Calculations on Mo(C2H5) adsorbed on Mo(110) with optB88-vdW//rev-vdW-DF2 (remark: the same calculation in rev-vdW-DF2 missed its lab check) yield a formation energy with Mo(s), CH4(g) and H2(g) as reference states of 1.83 eV. Calculations on interstitial O in a-InGaZnO4 at a reduced density of 5.24 g/cm³ (at a site where it rests at charge 0 as a peroxide ion, with O bonded to Ga at 1.99 Å, In at 2.21 Å, and O bonded to Zn at 2.07 Å, In at 2.25 Å, Zn at 2.29 Å, Fermi level at the conduction band minimum, against ½O2) with HSE06 (relaxed in HSE06) (remark: a learned potential made the glass; not checked against measurements, and a related check on crystals missed; one site in one model) yield an energy required to form the defect in charge state 0 of 0.80 eV. Calculations on an interstitial O2 molecule in amorphous In-Ga oxide (In:Ga = 2:1) (at a site beside a void where it rests at charge 0 as a triplet O2 molecule, with O bonded to no metal, and O bonded to no metal, Fermi level at the conduction band minimum, against O2 gas) with DD-PBE0 (remark: a learned potential made the glass; not checked against measurements, and a related check on crystals missed; without dispersion; one site in one model; includes a lasting rearrangement of the glass) yield an energy required to form the defect in charge state -2 of 0.21 eV. Calculations on Si(CH3)2(OH)(ads) on Ru(0001) with r2SCAN+rVV10//rev-vdW-DF2 (remark: the same calculation in rev-vdW-DF2 missed its lab check) yield a formation energy w.r.t. CH4(g) + SiH4(g) + H2O(g) + H2(g) of -2.18 eV. Calculations on CNC(CH2)NC(ads) on Rh(111) with RPBE//rev-vdW-DF2 (remark: the same calculation in rev-vdW-DF2 missed its lab check) yield an E_form (ref. CH4(g), NH3(g), H2(g)) of 7.54 eV. With optB88-vdW//rev-vdW-DF2, we obtain for IrF* on B-precovered Ir(211), 16.4 B nm⁻² (A = 1.09 nm²) (remark: the same calculation in rev-vdW-DF2 missed its lab check on clean surfaces) a formation energy with Ir(s), HF(g) and H2(g) as reference states of -0.87 eV and a shift in adsorption energy vs. the clean surface (positive if weaker) of -0.56 eV. With r2SCAN+rVV10//rev-vdW-DF2, we obtain for SiC adsorbed on the Al/Rh-terminated RhAl(110) surface (remark: the same calculation in rev-vdW-DF2 missed its lab check) an E_form (ref. CH4(g), SiH4(g), H2(g)) of 2.27 eV. With rev-vdW-DF2, we obtain for N(CH3)2 adsorbed on CsCl-type RuSi(110) with Ru/Si termination (remark: this method missed its lab check) an E_form (ref. CH4(g), NH3(g), H2(g)) of 1.49 eV. Calculations on F on O's site in amorphous In-Zn oxide (In:Zn = 1:2) (at an O site originally bonded to Zn at 2.02 Å, Zn at 2.04 Å, In at 2.09 Å, In at 2.16 Å, Fermi level at the conduction band minimum, against ½F2 and ½O2) with DFT-r2SCAN (remark: a learned potential made the glass; not checked against measurements; one site in one model) yield an energy required to form the defect in charge state +1 of -1.66 eV. With DFT-r2SCAN, we obtain for interstitial O2 in a-InGaZnO with In:Ga:Zn = 3:1:1 (site next to a void, relaxing at q = 0 to triplet O2 with no O–metal bonds, Fermi level at the CBM, referenced to gas-phase O2) (remark: a learned potential made the glass; not checked against measurements, and a related check on crystals missed; without dispersion; one site in one model; in a larger cell the conduction band may take its electrons; includes a lasting rearrangement of the glass) an energy required to form the defect in charge state -1 of 0.26 eV. With RPBE//rev-vdW-DF2, we obtain for Sc(C2H4)Br2 adsorbed on Al/Sc-terminated Al3Sc(111) (remark: the same calculation in rev-vdW-DF2 missed its lab check) a ΔEf [Sc(s), HBr(g), CH4(g), H2(g) reference] of -2.19 eV. Calculations on F at an interstitial site in amorphous In-Ga-Zn oxide (In:Ga:Zn = 3:2:1 at. ratio) (site-averaged, EF at the CBM, relative to ½F2) with HSE06 (relaxed in HSE06) (remark: a learned potential made the glass; not checked against measurements) yield an energy required to form the defect in charge state -1 of -2.99 eV.